DFT results

r²SCAN gives CdHg4Zn3S8 (#156) a mean electron effective mass of 0.09 m_e. r²SCAN+D3(BJ) gives Zn6SSe5 (#156) a mean electron effective mass of 0.15 m_e. r²SCAN+D4 predicts that K3Ag3AsP (#160) has a mean electron effective mass of 0.29 m_e. r²SCAN+D3(BJ) predicts that Rb2HfF4Cl2 (#12) has a mean electron effective mass of 3.94 m_e. GGA-PBEsol predicts that Sr2Ca2Cd2P2BiSb (Cm) has a mean electron effective mass of 0.12 m_e. GLLB-SC gives MgCN2 (#166) (remark: doubtful: the differences between the cells may be largely numerical noise or rounding) a mean electron effective mass of 1.14 m_e. GGA-PBEsol gives Cd3PCl3 (#6) a mean electron effective mass of 0.22 m_e. r²SCAN+rVV10 predicts that BaCoAsO6 (P312) has a mean electron effective mass of 2.17 m_e. GGA-PBEsol predicts that RbY2CsS4 (P-6m2) has a mean electron effective mass of 0.51 m_e. GGA-PBEsol predicts that SnHfSi2O7 (#5) has a mean electron effective mass of 1.16 m_e. GGA-PBEsol gives La2SeS3 (Imm2) a mean electron effective mass of 0.44 m_e. WC predicts that CsNa2CuO2 (I4/mmm) has a mean electron effective mass of 0.52 m_e. r²SCAN+D3(BJ) gives RbTaOBr4 (#5) (remark: doubtful) a mean electron effective mass of 1.44 m_e. r²SCAN+rVV10+SOC predicts that ScGa4AlSb6 (#156) has a mean electron effective mass of 0.48 m_e. HSE predicts that CsRbTe (F-43m) has a mean electron effective mass of 0.32 m_e. MS-B86bl gives Ag2TiSe3 (Imm2) (remark: doubtful) a mean electron effective mass of 1.28 m_e. r²SCAN gives Li9NSe3 (#221) a mean electron effective mass of 0.35 m_e. r²SCAN predicts that SrPb5S6 (C2/m) (remark: doubtful) has a mean electron effective mass of 0.24 m_e. v2-sregTM gives Ag2B2STe2Se (#5) a mean electron effective mass of 0.26 m_e. HSE gives Sr2TlIO6 (#146) a mean electron effective mass of 0.92 m_e. TM gives Pb4MgTeSe4 (#87) a mean electron effective mass of 0.19 m_e. SCAN gives Sr6SnS8 (#225) a mean electron effective mass of 0.39 m_e. PBEsol+D3(BJ) predicts that BeCd3Te2Se2 (#35) has a mean electron effective mass of 0.11 m_e. SG4 predicts that In2S2Se (#166) has a mean electron effective mass of 0.23 m_e. TASK predicts that Cd2ZnS2Te (#156) has a mean electron effective mass of 0.19 m_e. r²SCAN+rVV10+SOC gives KBi2NbO6 (#12) (remark: doubtful) a mean electron effective mass of 1.22 m_e. HSE predicts that Y2TeH4 (R-3m) (remark: doubtful) has a mean electron effective mass of 0.99 m_e. GGA-PBEsol gives In3AuO6 (P-1) a mean electron effective mass of 0.21 m_e. DFT-LDA predicts that Hf2S4BrCl3 (#1) has a mean electron effective mass of 2.42 m_e. GGA-PBEsol predicts that AuInSe2 (#1) has a mean electron effective mass of 0.47 m_e. BEEF-vdW predicts that AgGaCl4 (#82) (remark: doubtful: it relaxed to a cell whose proportions differ from the given one's by over 8%) has a mean electron effective mass of 0.54 m_e. TASK gives Mg2CdZnO4 (#160) a mean electron effective mass of 0.37 m_e.